DFT results

aqueous cleavage of the Si-O bond of Si(OH)3-OGe(OH)3 (a cluster model of SiGe's oxide) by water (helped by H3PO4), microsolvated by 3 extra waters, 1 mol/L etchant, associative route / ωB97M-V/SMD//B3LYP-D4 (remark: this method missed its lab check) / electronic energy of the reactant complex relative to the separated reactants: -66.6 kJ/mol / electronic energy of the first transition state relative to the separated reactants (Si-O forms): -25.0 kJ/mol / electronic energy of the first intermediate relative to the separated reactants (adduct): -29.2 kJ/mol / electronic energy of the second transition state relative to the separated reactants (2 H transfers): -1.2 kJ/mol / electronic energy of the second intermediate relative to the separated reactants (adduct): -10.9 kJ/mol / electronic energy of the third transition state relative to the separated reactants (H transfer): -1.8 kJ/mol
Si-O bond breaking by NH$_{2}$O⁻(aq) in SiO$_{2}$ modeled as a Si(OSiH$_{3}$)$_{2}$(OH)-OSiH$_{3}$ cluster, microsolvated by 3 extra waters, 1 mol/L etchant, associative route / ωB97M-V/SMD//B3LYP-D4 (remark: this method missed its lab check) / electronic energy of the reactant complex relative to the separated reactants: -96.4 kJ/mol / electronic energy of the first transition state relative to the separated reactants (Si-O forms and 2 H transfers): -42.1 kJ/mol / electronic energy of the first intermediate relative to the separated reactants (adduct): -95.5 kJ/mol / electronic energy of the second transition state relative to the separated reactants (Si-O forms): -55.5 kJ/mol / electronic energy of the second intermediate relative to the separated reactants (adduct): -74.4 kJ/mol / electronic energy of the third transition state relative to the separated reactants (Si-O breaks and H transfer): -50.8 kJ/mol